Computed values

[r2SCAN+rVV10] free-standing (0001) film of 12 cation layers cut from layered hexagonal (P63/mmc) AlN, indexed on a 3.3 × 3.3 × 4.1 Å cell, bare (remark: not checked against measurements): surface stress along the 3.29 Å cell edge (tensile positive) = 4.47 N/m, surface stress component perpendicular to the 3.29 Å axis (positive in tension) = 4.47 N/m, magnitude of the surface shear stress along the 3.29 Å cell edge = 0.00 N/m